Calculated properties

ωB97M(2) with measured sublimation enthalpies predicts that the reaction Ru(cymene)(chd)(g) + 5 H2(g) → Ru(s) + 8 C2H4(g) (chd: 1,3-cyclohexadiene, cymene: p-cymene) (remark: the same calculation in ωB97M-V missed its lab check) has a ΔH(298 K) of reaction of 3.62 eV.